Within GGA-PBE, TaVSe₅ (Pm, monoclinic) (at 2 GPa) is found to have an electronic DOS in a window of about ±0.2 eV centered on the Fermi energy of 0.593 states/eV per atom, a spin polarization around the Fermi energy of 27.93 % and a largest local spin magnetic moment μ_spin of 0.770 μ_B.
Within PW91, Ti₃Sn (Fm3̄m, cubic) is found to have an electronic DOS in a window of about ±0.2 eV centered on the Fermi energy of 1.156 states/eV per atom and an average band velocity magnitude at E_F of 1.843 10⁵ m/s.
Pt₃Se₄Te₂ (C2/m, monoclinic) was studied in r2SCAN+rVV10, where its electronic DOS in a window of about ±0.2 eV centered on the Fermi energy equals 0.247 states/eV per atom.
Within DFT-LDA, Hf₂VCN₂ (Immm, orthorhombic) (+2.4% biaxial strain in the (001) plane) (remark: doubtful) is found to have an electronic DOS in a window of about ±0.2 eV centered on the Fermi energy of 0.500 states/eV per atom.
Within DFT-LDA, ordered FeSe₀.₂₅Te₀.₇₅ (P4mm, tetragonal) (-4.5% uniaxial strain along [100], other dimensions held) is found to have an electronic DOS in a window of about ±0.2 eV centered on the Fermi energy of 0.616 states/eV per atom, a spin polarization around the Fermi energy of 15.06 % and a largest local spin magnetic moment μ_spin of 2.295 μ_B.
Within PW91, ordered W₀.₂₅Mo₀.₇₅ (P2/m, monoclinic) (+3% biaxial strain in the (001) plane, other dimensions held) is found to have an electronic DOS in a window of about ±0.2 eV centered on the Fermi energy of 0.594 states/eV per atom.
HfMoN₂ (P6̄m2, hexagonal) (-2% biaxial strain in the (0001) plane) was studied in GGA-PBE, where its electronic DOS in a window of about ±0.2 eV centered on the Fermi energy equals 0.551 states/eV per atom, its strain-induced change in total energy equals 13.33 meV atom⁻¹ and its ⟨σ_∥⟩ (tension positive) equals -9.586 GPa.
Mn6PtAl2 (P-62m) (at 15 GPa) was studied in GGA-PBEsol (remark: doubtful), where its electronic DOS in a window of about ±0.2 eV centered on the Fermi energy equals 1.102 states/eV per atom.
Within GGA-PBEsol, Ni₆GeSi₂ (P31m, trigonal) (on the lattice of Pd6GeSi2) (remark: doubtful) is found to have an electronic DOS in a window of about ±0.2 eV centered on the Fermi energy of 0.361 states/eV per atom.
Within DFT-LDA, NbMo (Cmmm, orthorhombic) (at 8 GPa) is found to have an electronic DOS in a window of about ±0.2 eV centered on the Fermi energy of 0.565 states/eV per atom and an average band velocity magnitude at E_F of 8.494 10⁵ m/s.
Cd₂Au₂O₅ (P3̄m1, trigonal) was studied in PBE+D3(BJ), where its electronic DOS in a window of about ±0.2 eV centered on the Fermi energy equals 0.569 states/eV per atom.
Ni2AsBi (P-6m2) (+1.5% biaxial strain in the (0001) plane) was studied in DFT-LDA, where its electronic DOS in a window of about ±0.2 eV centered on the Fermi energy equals 0.646 states/eV per atom and its average band velocity magnitude at E_F equals 5.412 10⁵ m/s.
Within GGA-PBEsol, RuCoNi (I4mm, tetragonal) is found to have an electronic DOS in a window of about ±0.2 eV centered on the Fermi energy of 1.401 states/eV per atom, an average band velocity magnitude at E_F of 3.015 10⁵ m/s, a spin polarization around the Fermi energy of -7.18 %, an intraband plasma frequency ω_p (isotropic average) of 6.058 eV, a bare in-plane plasma frequency ω_p,ab of 6.500 eV and an intraband plasma frequency ω_p (E ∥ c) of 5.061 eV.
Fe2ZnB2 (Cmmm) was studied in r²SCAN, where its electronic DOS in a window of about ±0.2 eV centered on the Fermi energy equals 0.560 states/eV per atom, its spin polarization around the Fermi energy equals -19.83 % and its largest local spin magnetic moment μ_spin equals 1.581 μ_B.
NbWS2Te2 (P-6m2) (+1.8% shear strain between [11-20] and [1-100]) was studied in DFT-LDA, where its electronic DOS in a window of about ±0.2 eV centered on the Fermi energy equals 0.642 states/eV per atom.
Within GGA-PBEsol, TiNi₄Al (F4̄3m, cubic) is found to have an electronic DOS in a window of about ±0.2 eV centered on the Fermi energy of 0.869 states/eV per atom.